Simulation summary

[PET-OMat-S (machine-learned potential)] Al3Co3Ta2 (C222) (remark: doubtful: the cell and its end members may not have kept one structure): energy of mixing from TaAl3 and TaCo3 in the I4/mmm structure = 72.92 meV/atom